DFT results

GaN, Ni interstitial defect, charge +2, spin 1, about C3v symmetry, nucleus: Ni with 6 N at 2.08 to 2.33 Å and 6 Ga at 2.29 to 2.63 Å, part of the defect and with the most spin by hybrid DFT (HSE06) (remark: transition-metal guests' couplings missed their lab check; much of the isotropic part may be the PAW potential's error; the orbital term is left out, and may be large) -> ⁶¹Ni principal hyperfine coupling constant of smallest magnitude 60.6 MHz, principal component of A(⁶¹Ni) with the second-largest absolute value 60.6 MHz, principal component of A(⁶¹Ni) with the largest absolute value 71.8 MHz, core spin-polarization part of the ⁶¹Ni Fermi contact interaction 73.4 MHz